A recoiling N atom in BN (hexagonal BN structure, atom with 3 B neighbours, 192 atoms at 0 K, lattice from r2SCAN+rVV10, recoil direction [0.76 -1 0.24 -0.22] (24° from a bond), passing 0.6 Å from the B atom 1.3 Å along the path, one run with a 32.6 eV recoil) was studied in r2SCAN (remark: not checked against measurements), where its stored energy of the relaxed damage equals 9.32 eV.